TaGaBa$_{2}$O$_{6}$ (#225)
functional: DFT-r2SCAN
electronic band gap at the r2SCAN level without SOC: 4.46 eV

N$_{4}$I (#33)
functional: r2SCAN+rVV10
Fermi-level density of states: 0.049 per eV per atom